Simulation summary

Crystal  Space group  Method  V/N [Å^3/atom]
HfTi2B6  P6/mmm  DFT (PBEsol)  8.9
TiSi2C3  P63mc, hexagonal  PET-MAD-S 1.6 (machine-learned potential)  11.2